| Formula | Space group | System | Theory | Remark | Largest spin moment on one atom [μB] |
|---|---|---|---|---|---|
| CsMo2O8V(10-10) surface | P-3m1 | film thickness 9.8 Å | HSE06 | - | 0.766 |
| CaFe4Si4Zr | P4/mmm | - | HSE12s | doubtful | 2.844 |
| C4HgMnN4S4 | I-4 | - | r2SCAN+rVV10 | doubtful: it relaxed to a cell whose proportions differ from the given one's by over 8% | 4.123 |
| Ba4Br6O | P6_3mc | barium-site yttrium (10-fold site), on 1 of 16 sublattice sites | HSE06 | doubtful: two programs disagree under PBEsol | 0.133 |